Calculated properties

With r²SCAN+rVV10, we obtain for one H2O molecule in non-crystalline MgSiO₃ (at one cell's bottleneck, in a ring of 2 Mg, 5 Si and 7 O atoms, centred 1.65 Å from the nearest atom of the undisturbed glass, closest contact H to O 1.65 Å, at the transition state) (remark: a learned potential made the glass; for the intact gas, which may also react with the glass; a lower path may be missing) a 7th highest guest harmonic frequency in the frozen-host approximation of 380 cm⁻¹ and a 8th highest guest harmonic frequency in the frozen-host approximation of 320 cm⁻¹. Calculations on one HCl molecule in non-crystalline TiSi₂O₆ (at one cell's lowest site, centred 3.12 Å from the nearest atom of the undisturbed glass, closest contact H to O 2.18 Å, at rest) with r²SCAN+rVV10 (remark: a learned potential made the glass; bonds of the glass change; for the intact gas, which may also react with the glass; counted from a lower form of the glass) yield a highest harmonic vibrational wavenumber of the guest in the rigid glass of 2790 cm⁻¹, a harmonic vibrational frequency of the guest's 2nd highest mode with the glass atoms frozen of 400 cm⁻¹, a 3rd highest harmonic frequency from the guest-only partial Hessian of 280 cm⁻¹, a 4th highest guest harmonic frequency in the frozen-host approximation of 120 cm⁻¹, a 5th highest guest harmonic frequency in the frozen-host approximation of 80 cm⁻¹ and a 6th highest guest harmonic frequency in the frozen-host approximation of 50 cm⁻¹.